First-principles data

When titanium substituting for aluminum at the coincidence interface of NiAl(110) with N-terminated wurtzite-type AlN(000-1) (one solute atom per 0.93 nm², matched at 8:11 surface cells, rotated by 12.4°, AlN strained by 3.7% and -2.7%) is calculated with PBEsol (remark: not checked against measurements; an idealized interface, with no sites tried inside the AlN), the minimum segregation energy over all sites, relative to a substitutional site in bulk NiAl (negative if bound) is -0.74 eV.

When Co substituting for Ni at the Σ7 (321)[-111] symmetric tilt grain boundary in CsCl-type NiAl (one solute atom per 0.92 nm²) is calculated with RPBE (remark: not checked against measurements), the minimum segregation energy over all sites, relative to a substitutional site in bulk NiAl (negative if bound) is -0.07 eV.

When W-for-Al substitution at the coincidence-site-lattice interface of NiAl(110) with O-terminated α-quartz SiO2(0001) (substituting for Al 0.9 Å from the interface plane, one solute atom per 1.74 nm², matched at 15:8 surface cells, rotated by 30°, SiO2 strained by 2.9% and 0.8%) is calculated with r2SCAN (remark: not checked against measurements; an idealized interface, with no sites tried inside the SiO2; the partner has distorted), the segregation energy relative to a substitutional site in bulk NiAl (negative = favorable segregation) is -0.26 eV.

We ran r2SCAN on Ru_Ni substitutional defect at the coincidence-site interface of NiAl(110) and Ta-terminated WC-structured TaN(0001) (one solute atom per 1.51 nm², matched at 13:20 surface cells, rotated by 16.1°, TaN strained by 1.5% and -0.6%) (remark: not checked against measurements; an idealized interface, with no sites tried inside the TaN) and found that its minimum segregation energy over all sites, relative to a substitutional site in bulk NiAl (negative if bound) is -0.18 eV.